## CaCo₂Mn₂O₈ (Imm2)
r²SCAN+U results
remark: without scattering by spins
lattice thermal conductivity along the a axis at 300 K from the Boltzmann transport equation with r2SCAN+U: 9.83 W/m·K
lattice thermal conductivity along the b axis at 300 K (BTE, r2SCAN+U): 12.55 W/m·K
lattice thermal conductivity along the c axis at 300 K (BTE, r2SCAN+U): 10.15 W/m·K
largest eigenvalue of κ_lat (r2SCAN+U, phonon BTE, T = 300 K): 12.55 W/m·K
orientation-averaged κph at 300 K with all elements monoisotopic (Boltzmann transport, r2SCAN with a Hubbard U correction): 10.88 W/m·K

## VWO4 (C2/m)
r²SCAN+U results
remark: without scattering by spins
lattice thermal conductivity along the a axis at 300 K from the Boltzmann transport equation with r2SCAN+U: 6.62 W/m·K
lattice thermal conductivity along the b axis at 300 K (BTE, r2SCAN+U): 10.22 W/m·K
lattice thermal conductivity along the c axis at 300 K (BTE, r2SCAN+U): 7.46 W/m·K
largest eigenvalue of κ_lat (r2SCAN+U, phonon BTE, T = 300 K): 10.22 W/m·K
orientation-averaged κph at 300 K with all elements monoisotopic (Boltzmann transport, r2SCAN with a Hubbard U correction): 8.13 W/m·K

## Ni₂GeO₄ (Fd-3m)
r²SCAN+U+rVV10 results
remark: without scattering by spins
lattice thermal conductivity along the a axis at 300 K from the Boltzmann transport equation with r2SCAN+U: 39.80 W/m·K
lattice thermal conductivity along the b axis at 300 K (BTE, r2SCAN+U): 39.80 W/m·K
lattice thermal conductivity along the c axis at 300 K (BTE, r2SCAN+U): 39.80 W/m·K
orientation-averaged κph at 300 K with all elements monoisotopic (Boltzmann transport, r2SCAN with a Hubbard U correction): 41.28 W/m·K
largest eigenvalue of κ_lat (r2SCAN+U, phonon BTE, T = 300 K): 39.80 W/m·K

## Sr₆LaMn(BO₃)₆ (P-1)
r²SCAN+U results
remark: without scattering by spins
lattice thermal conductivity along the a axis at 300 K from the Boltzmann transport equation with r2SCAN+U: 1.32 W/m·K
lattice thermal conductivity along the b axis at 300 K (BTE, r2SCAN+U): 1.31 W/m·K
lattice thermal conductivity along the c axis at 300 K (BTE, r2SCAN+U): 1.23 W/m·K
largest eigenvalue of κ_lat (r2SCAN+U, phonon BTE, T = 300 K): 1.38 W/m·K
orientation-averaged κph at 300 K with all elements monoisotopic (Boltzmann transport, r2SCAN with a Hubbard U correction): 1.31 W/m·K

## 1T-Li₂NiO₂
r²SCAN+U results
remark: without scattering by spins
lattice thermal conductivity along the a axis at 300 K from the Boltzmann transport equation with r2SCAN+U: 13.96 W/m·K
lattice thermal conductivity along the b axis at 300 K (BTE, r2SCAN+U): 13.96 W/m·K
lattice thermal conductivity along the c axis at 300 K (BTE, r2SCAN+U): 9.46 W/m·K
largest eigenvalue of κ_lat (r2SCAN+U, phonon BTE, T = 300 K): 13.96 W/m·K
orientation-averaged κph at 300 K with all elements monoisotopic (Boltzmann transport, r2SCAN with a Hubbard U correction): 12.73 W/m·K

## NiAsO3 (P1)
r²SCAN+U results
remark: without scattering by spins
lattice thermal conductivity along the a axis at 300 K from the Boltzmann transport equation with r2SCAN+U: 8.03 W/m·K
lattice thermal conductivity along the b axis at 300 K (BTE, r2SCAN+U): 5.38 W/m·K
lattice thermal conductivity along the c axis at 300 K (BTE, r2SCAN+U): 6.42 W/m·K
largest eigenvalue of κ_lat (r2SCAN+U, phonon BTE, T = 300 K): 9.09 W/m·K
orientation-averaged κph at 300 K with all elements monoisotopic (Boltzmann transport, r2SCAN with a Hubbard U correction): 6.59 W/m·K

## Na₃MoO₄ (Pmn2₁)
r²SCAN+U+rVV10 results
remark: without scattering by spins
lattice thermal conductivity along the a axis at 300 K from the Boltzmann transport equation with r2SCAN+U: 2.87 W/m·K
lattice thermal conductivity along the b axis at 300 K (BTE, r2SCAN+U): 1.90 W/m·K
lattice thermal conductivity along the c axis at 300 K (BTE, r2SCAN+U): 4.13 W/m·K
orientation-averaged κph at 300 K with all elements monoisotopic (Boltzmann transport, r2SCAN with a Hubbard U correction): 2.98 W/m·K
largest eigenvalue of κ_lat (r2SCAN+U, phonon BTE, T = 300 K): 4.13 W/m·K

## Cu(IO3)2 (P21)
r²SCAN+U+rVV10 results
remark: without scattering by spins
lattice thermal conductivity along the a axis at 300 K from the Boltzmann transport equation with r2SCAN+U: 2.27 W/m·K
lattice thermal conductivity along the b axis at 300 K (BTE, r2SCAN+U): 1.56 W/m·K
lattice thermal conductivity along the c axis at 300 K (BTE, r2SCAN+U): 2.26 W/m·K
orientation-averaged κph at 300 K with all elements monoisotopic (Boltzmann transport, r2SCAN with a Hubbard U correction): 2.06 W/m·K
phonon thermal conductivity at 300 K in the direction of best heat conduction, from r2SCAN+U with van der Waals interactions: 2.74 W/m·K

## rutile MnF₂
r²SCAN+U results
remark: without scattering by spins
lattice thermal conductivity along the a axis at 300 K from the Boltzmann transport equation with r2SCAN+U: 6.33 W/m·K
lattice thermal conductivity along the b axis at 300 K (BTE, r2SCAN+U): 6.33 W/m·K
lattice thermal conductivity along the c axis at 300 K (BTE, r2SCAN+U): 9.10 W/m·K
largest eigenvalue of κ_lat (r2SCAN+U, phonon BTE, T = 300 K): 9.10 W/m·K
orientation-averaged κph at 300 K with all elements monoisotopic (Boltzmann transport, r2SCAN with a Hubbard U correction): 7.26 W/m·K
experimental value: thermal conductivity = 7.7 W/(m K) (single crystal, along a, 300 K)

## GaCr(BO₃)₂ (R-3)
r²SCAN+U results
remark: without scattering by spins
lattice thermal conductivity along the a axis at 300 K from the Boltzmann transport equation with r2SCAN+U: 24.69 W/m·K
lattice thermal conductivity along the b axis at 300 K (BTE, r2SCAN+U): 24.69 W/m·K
lattice thermal conductivity along the c axis at 300 K (BTE, r2SCAN+U): 22.14 W/m·K
largest eigenvalue of κ_lat (r2SCAN+U, phonon BTE, T = 300 K): 24.69 W/m·K
orientation-averaged κph at 300 K with all elements monoisotopic (Boltzmann transport, r2SCAN with a Hubbard U correction): 24.32 W/m·K

## RhBr₃ (Pnma)
r²SCAN+U+rVV10 results
lattice thermal conductivity along the a axis at 300 K from the Boltzmann transport equation with r2SCAN+U: 14.43 W/m·K
lattice thermal conductivity along the b axis at 300 K (BTE, r2SCAN+U): 0.56 W/m·K
lattice thermal conductivity along the c axis at 300 K (BTE, r2SCAN+U): 0.59 W/m·K
four-phonon scattering fraction for heat-carrying modes at 300 K from the Boltzmann transport equation with r2SCAN+U: 16.5 %
thermal-conductivity-weighted median phonon mean free path Λ50 at 300 K (Boltzmann transport, r2SCAN with Hubbard U): 18.7 nm
orientation-averaged κph at 300 K with all elements monoisotopic (Boltzmann transport, r2SCAN with a Hubbard U correction): 5.30 W/m·K

## MgScTi(PO₄)₃ (R3c)
r²SCAN+U results
lattice thermal conductivity along the a axis at 300 K from the Boltzmann transport equation with r2SCAN+U: 2.39 W/m·K
lattice thermal conductivity along the b axis at 300 K (BTE, r2SCAN+U): 2.39 W/m·K
lattice thermal conductivity along the c axis at 300 K (BTE, r2SCAN+U): 2.16 W/m·K
largest eigenvalue of κ_lat (r2SCAN+U, phonon BTE, T = 300 K): 2.39 W/m·K
thermal-conductivity-weighted median phonon mean free path Λ50 at 300 K (Boltzmann transport, r2SCAN with Hubbard U): 19.6 nm
orientation-averaged κph at 300 K with all elements monoisotopic (Boltzmann transport, r2SCAN with a Hubbard U correction): 2.31 W/m·K

## Cu2MgO3 (Pmmn)
r²SCAN+U results
remark: without scattering by spins
lattice thermal conductivity along the a axis at 300 K from the Boltzmann transport equation with r2SCAN+U: 23.93 W/m·K
lattice thermal conductivity along the b axis at 300 K (BTE, r2SCAN+U): 17.79 W/m·K
lattice thermal conductivity along the c axis at 300 K (BTE, r2SCAN+U): 14.23 W/m·K
largest eigenvalue of κ_lat (r2SCAN+U, phonon BTE, T = 300 K): 23.93 W/m·K
orientation-averaged κph at 300 K with all elements monoisotopic (Boltzmann transport, r2SCAN with a Hubbard U correction): 18.99 W/m·K

## Mg2NiTa2O8 (C2/c)
r²SCAN+U results
remark: without scattering by spins
lattice thermal conductivity along the a axis at 300 K from the Boltzmann transport equation with r2SCAN+U: 4.92 W/m·K
lattice thermal conductivity along the b axis at 300 K (BTE, r2SCAN+U): 5.08 W/m·K
lattice thermal conductivity along the c axis at 300 K (BTE, r2SCAN+U): 6.51 W/m·K
largest eigenvalue of κ_lat (r2SCAN+U, phonon BTE, T = 300 K): 6.57 W/m·K
orientation-averaged κph at 300 K with all elements monoisotopic (Boltzmann transport, r2SCAN with a Hubbard U correction): 5.53 W/m·K

## SnV₃O₈ (P1)
r²SCAN+U results
remark: without scattering by spins
lattice thermal conductivity along the a axis at 300 K from the Boltzmann transport equation with r2SCAN+U: 10.71 W/m·K
lattice thermal conductivity along the b axis at 300 K (BTE, r2SCAN+U): 11.25 W/m·K
lattice thermal conductivity along the c axis at 300 K (BTE, r2SCAN+U): 8.47 W/m·K
largest eigenvalue of κ_lat (r2SCAN+U, phonon BTE, T = 300 K): 11.32 W/m·K
orientation-averaged κph at 300 K with all elements monoisotopic (Boltzmann transport, r2SCAN with a Hubbard U correction): 10.25 W/m·K

## ilmenite-type MnGeO₃
r²SCAN+U results
remark: without scattering by spins
lattice thermal conductivity along the a axis at 300 K from the Boltzmann transport equation with r2SCAN+U: 11.88 W/m·K
lattice thermal conductivity along the b axis at 300 K (BTE, r2SCAN+U): 11.88 W/m·K
lattice thermal conductivity along the c axis at 300 K (BTE, r2SCAN+U): 8.15 W/m·K
largest eigenvalue of κ_lat (r2SCAN+U, phonon BTE, T = 300 K): 11.88 W/m·K
orientation-averaged κph at 300 K with all elements monoisotopic (Boltzmann transport, r2SCAN with a Hubbard U correction): 10.72 W/m·K

## CaLaFeSnO6 (Pc)
r²SCAN+U results
remark: without scattering by spins
lattice thermal conductivity along the a axis at 300 K from the Boltzmann transport equation with r2SCAN+U: 4.01 W/m·K
lattice thermal conductivity along the b axis at 300 K (BTE, r2SCAN+U): 3.50 W/m·K
lattice thermal conductivity along the c axis at 300 K (BTE, r2SCAN+U): 3.91 W/m·K
largest eigenvalue of κ_lat (r2SCAN+U, phonon BTE, T = 300 K): 4.02 W/m·K
orientation-averaged κph at 300 K with all elements monoisotopic (Boltzmann transport, r2SCAN with a Hubbard U correction): 3.82 W/m·K

## MnAsO4 (P21/c)
r²SCAN+U results
remark: without scattering by spins
lattice thermal conductivity along the a axis at 300 K from the Boltzmann transport equation with r2SCAN+U: 3.62 W/m·K
lattice thermal conductivity along the b axis at 300 K (BTE, r2SCAN+U): 3.72 W/m·K
lattice thermal conductivity along the c axis at 300 K (BTE, r2SCAN+U): 3.95 W/m·K
largest eigenvalue of κ_lat (r2SCAN+U, phonon BTE, T = 300 K): 4.23 W/m·K
orientation-averaged κph at 300 K with all elements monoisotopic (Boltzmann transport, r2SCAN with a Hubbard U correction): 3.43 W/m·K

## Mo₂O₃ (R-3c)
r²SCAN+U results
remark: without scattering by spins
lattice thermal conductivity along the a axis at 300 K from the Boltzmann transport equation with r2SCAN+U: 23.68 W/m·K
lattice thermal conductivity along the b axis at 300 K (BTE, r2SCAN+U): 23.68 W/m·K
lattice thermal conductivity along the c axis at 300 K (BTE, r2SCAN+U): 39.30 W/m·K
largest eigenvalue of κ_lat (r2SCAN+U, phonon BTE, T = 300 K): 39.30 W/m·K
orientation-averaged κph at 300 K with all elements monoisotopic (Boltzmann transport, r2SCAN with a Hubbard U correction): 30.20 W/m·K

## spinel CoCr₂O₄ (Fd-3m)
r²SCAN+U results
remark: without scattering by spins
lattice thermal conductivity along the a axis at 300 K from the Boltzmann transport equation with r2SCAN+U: 54.15 W/m·K
lattice thermal conductivity along the b axis at 300 K (BTE, r2SCAN+U): 54.15 W/m·K
lattice thermal conductivity along the c axis at 300 K (BTE, r2SCAN+U): 54.15 W/m·K
largest eigenvalue of κ_lat (r2SCAN+U, phonon BTE, T = 300 K): 54.15 W/m·K
orientation-averaged κph at 300 K with all elements monoisotopic (Boltzmann transport, r2SCAN with a Hubbard U correction): 54.59 W/m·K

## Ca₂Ti₃O₈ (C2/m)
r²SCAN+U+rVV10 results
lattice thermal conductivity along the a axis at 300 K from the Boltzmann transport equation with r2SCAN+U: 4.95 W/m·K
lattice thermal conductivity along the b axis at 300 K (BTE, r2SCAN+U): 5.21 W/m·K
lattice thermal conductivity along the c axis at 300 K (BTE, r2SCAN+U): 6.07 W/m·K
four-phonon scattering fraction for heat-carrying modes at 300 K from the Boltzmann transport equation with r2SCAN+U: 8.4 %
thermal-conductivity-weighted median phonon mean free path Λ50 at 300 K (Boltzmann transport, r2SCAN with Hubbard U): 32.8 nm
orientation-averaged κph at 300 K with all elements monoisotopic (Boltzmann transport, r2SCAN with a Hubbard U correction): 5.36 W/m·K

## MgCoO₂ (P2₁/m)
r²SCAN+U results
remark: without scattering by spins
lattice thermal conductivity along the a axis at 300 K from the Boltzmann transport equation with r2SCAN+U: 12.55 W/m·K
lattice thermal conductivity along the b axis at 300 K (BTE, r2SCAN+U): 17.90 W/m·K
lattice thermal conductivity along the c axis at 300 K (BTE, r2SCAN+U): 13.28 W/m·K
largest eigenvalue of κ_lat (r2SCAN+U, phonon BTE, T = 300 K): 17.90 W/m·K
orientation-averaged κph at 300 K with all elements monoisotopic (Boltzmann transport, r2SCAN with a Hubbard U correction): 14.65 W/m·K

## Mn₂GeO₄ (Fd-3m)
r²SCAN+U results
remark: without scattering by spins
lattice thermal conductivity along the a axis at 300 K from the Boltzmann transport equation with r2SCAN+U: 11.39 W/m·K
lattice thermal conductivity along the b axis at 300 K (BTE, r2SCAN+U): 11.39 W/m·K
lattice thermal conductivity along the c axis at 300 K (BTE, r2SCAN+U): 11.39 W/m·K
largest eigenvalue of κ_lat (r2SCAN+U, phonon BTE, T = 300 K): 11.39 W/m·K
orientation-averaged κph at 300 K with all elements monoisotopic (Boltzmann transport, r2SCAN with a Hubbard U correction): 11.45 W/m·K

## In₂V₂O₇ (C2/m)
r²SCAN+U+rVV10 results
remark: without scattering by spins
lattice thermal conductivity along the a axis at 300 K from the Boltzmann transport equation with r2SCAN+U: 4.90 W/m·K
lattice thermal conductivity along the b axis at 300 K (BTE, r2SCAN+U): 4.54 W/m·K
lattice thermal conductivity along the c axis at 300 K (BTE, r2SCAN+U): 4.94 W/m·K
orientation-averaged κph at 300 K with all elements monoisotopic (Boltzmann transport, r2SCAN with a Hubbard U correction): 4.78 W/m·K
largest eigenvalue of κ_lat (r2SCAN+U, phonon BTE, T = 300 K): 5.05 W/m·K